Computed values

r2SCAN+rVV10 predicts that NiMnFeSe3 [P21/m, No. 11] has a mean Bader effective charge QB of Ni of 0.24 e, a mean Bader effective charge QB of Mn of 1.03 e, a mean Bader effective charge QB of Fe of 0.74 e and a mean Bader effective charge QB of Se of -0.67 e. r²SCAN predicts that ScSi [Pnma] (remark: metallic, and in good metals electrons carry most of the heat) has an electronic part of the thermal conductivity at 300 K derived from the electrical resistivity via the W–F law of 39 W/(m K), a ratio of bulk modulus to shear modulus of 1.34, a longitudinal speed of sound of 7.98 km/s, a shear wave velocity of 4.88 km/s, an average speed of sound of 5.39 km/s, a θD of 612 K and an amorphous limit of the lattice thermal conductivity of 1.4 W/(m K). r²SCAN predicts that CeAu2Al2 [P4/nmm, No. 129] has a nearest-neighbour Au–Al distance of 2.51 angstrom and a nearest-neighbour Ce–Au distance of 3.37 angstrom. r²SCAN predicts that La2Ir3Si5 [Ibam, No. 72] has a CIE L* of 70, a CIELAB a* of 2, a CIELAB b* (+ yellow, − blue) of -2 and a metric chroma C*ab of 3.